Simulation summary

According to r²SCAN+D3(BJ), Al5Rh2Ti [Cm] (+1.6% axial strain along [001] at fixed cross-section) has a theoretical band gap of 0.0 eV.